According to RPBE on r²SCAN geometries, one impact of a neutral 50 eV Ar atom on bare monoclinic HfO2(-111) slab (incidence at 55° to the normal, projectile path 1.49 Å from O 0.6 Å under the surface top and 0.70 Å from Hf 0.9 Å under the surface top, 0 K slab, when the force on the projectile is greatest) (remark: not checked against measurements; one trajectory, not a mean) has a potential energy referenced to the undisturbed surface and a distant projectile of 27.38 eV.